We ran DFT (PBEsol) on the (11-20) surface of Ru4Rh3Ni (P-6m2) (4.0 Å film) and found that its E_surf is 3.23 J m⁻².
When the TiMo₈ (010) surface (C2/m) (8.8 Å film) is calculated with r2SCAN meta-GGA, the E_surf is 2.97 J m⁻².
When the Fe₂Al (110) surface (I4₁/amd) (3.8 Å film) is calculated with r2SCAN+rVV10 (remark: doubtful: it includes the strain energy of another functional's geometry), the E_surf is 2.48 J m⁻².
In experiments on Cu0.6Au0.4 (alloy), the mean surface energy is 0.93 J/m² (1123 K). When the (0001) surface of Au2Cu3 (R-3m) (7.1 Å film) is calculated with HSE12 (remark: doubtful: it includes the strain energy of another functional's geometry), the E_surf is 1.22 J m⁻².
We ran HSE06 hybrid DFT on the BaAgSi (11-20) surface (P6₃/mmc) (4.4 Å film) (remark: doubtful: it includes the strain energy of another functional's geometry) and found that its E_surf is 0.70 J m⁻².
We ran DFT (PBEsol) on the AlGeO₃ (11-20) surface (P-31m) (9.7 Å film) and found that its E_surf is 1.48 J m⁻².
We ran r2SCAN meta-GGA on the Ti₂NiAu (110) surface (P4mm) (6.7 Å film) and found that its E_surf is 1.69 J m⁻².
When the MnCoSn₄ (100) surface (I422) (6.4 Å film) is calculated with HSE06 hybrid DFT (remark: doubtful: it includes the strain energy of another functional's geometry), the E_surf is 0.84 J m⁻².
When the Ru₃Pt₂Ni (11-20) surface (P3m1) (5.4 Å film) is calculated with SevenNet-l3i5 (machine-learned potential), the E_surf is 2.14 J m⁻².
We ran PET-OMAD-S (machine-learned potential) on the K₂SCl₆ (110) surface (C2/m) (11.1 Å film) and found that its E_surf is 0.07 J m⁻².
We ran HSE06 hybrid DFT on the SrCaGa₂ (010) surface (Amm2) (8.5 Å film) (remark: doubtful: it includes the strain energy of another functional's geometry) and found that its E_surf is 0.66 J m⁻².
When the Ag₂GeSSe₂ (100) surface (Cmc2₁) (18.2 Å film) is calculated with DFT-LDA (remark: doubtful: it includes the strain energy of another functional's geometry), the E_surf is 0.20 J m⁻².
We ran r2SCAN+rVV10 on the Rh₂NiAl₄ (10-11) surface (R-3m) (14.1 Å film) and found that its E_surf is 2.32 J m⁻².
We ran r2SCAN+D3(BJ) on the Y₄Zn₃Al (10-10) surface (R-3m) (5.8 Å film) and found that its E_surf is 1.46 J m⁻².
When the Mg₂CdZn₂S₅ (100) surface (I-4m2) (5.9 Å film) is calculated with N12 (remark: doubtful: it includes the strain energy of another functional's geometry), the E_surf is 0.48 J m⁻².
When the Zr₆FeCo₅ (010) surface (Cmmm) (6.7 Å film) is calculated with HSE06 hybrid DFT (remark: doubtful: it includes the strain energy of another functional's geometry), the E_surf is 2.12 J m⁻².
We ran PET-OMAD-S (machine-learned potential) on the (110) surface of KNaPdSe2 (Cmc21) (7.1 Å film) and found that its E_surf is 0.80 J m⁻².
When the Eu₂CN₂Cl₂ (100) surface (C2/m) (4.7 Å film) is calculated with PET-OMat-S (machine-learned potential), the E_surf is 0.48 J m⁻².
When the (100) surface of MgSnN2 (Pna21) (11.8 Å film) is calculated with MS1 (remark: doubtful: it includes the strain energy of another functional's geometry), the E_surf is 1.71 J m⁻².
We ran r2SCAN meta-GGA on a (001) slab of SnO₂ (tin dioxide) (Pnma) (11.3 Å film) and found that its E_surf is 0.85 J m⁻².
We ran MACE-MPA-0 (machine-learned potential) on the CaPt₂AlGe (100) surface (P4/nmm) (6.1 Å film) and found that its E_surf is 0.97 J m⁻².
We ran r2SCAN meta-GGA on the Au₂SnBi (100) surface (Pmmn) (8.8 Å film) and found that its E_surf is 0.63 J m⁻².
We ran r2SCAN meta-GGA on the MnRh₃Pt (010) surface (P2₁/m) (7.6 Å film) (remark: not the ground state; doubtful) and found that its E_surf is 2.31 J m⁻².
When the HgP₂ (11-20) surface (P6₃/mmc) (6.6 Å film) is calculated with MACE-MPA-0 (machine-learned potential), the E_surf is 0.28 J m⁻².
When the (11-20) surface of Nb4ZnSnC2 (P-6m2) (6.3 Å film) is calculated with r2SCAN meta-GGA, the E_surf is 2.16 J m⁻².
When the Ag₂PdO₂ (110) surface (C2/m) (11.3 Å film) is calculated with r2SCAN meta-GGA, the E_surf is 1.41 J m⁻².
When the (110) surface of RhPt2Al3 (P4/mmm) (4.1 Å film) is calculated with PET-OMAD-S (machine-learned potential), the E_surf is 1.66 J m⁻².
We ran r2SCAN meta-GGA on the La₂NBi (100) surface (P4/nmm) (7.2 Å film) and found that its E_surf is 0.95 J m⁻².
When the (110) surface of Pd2GeSi (P4mm) (19.3 Å film) is calculated with r2SCAN+rVV10 (remark: doubtful: it includes the strain energy of another functional's geometry), the E_surf is 0.98 J m⁻².
We ran r2SCAN meta-GGA on the Ta₆Cr₅Mn (001) surface (Immm) (6.5 Å film) and found that its E_surf is 2.77 J m⁻².
When the (001) surface of Fe3Pt2Pd (P2/m) (13.0 Å film) is calculated with PET-OMat-S (machine-learned potential), the E_surf is 1.73 J m⁻².
We ran HSE06 hybrid DFT on the HfNb₂B₄ (100) surface (Immm) (7.9 Å film) (remark: doubtful: it includes the strain energy of another functional's geometry) and found that its E_surf is 3.58 J m⁻².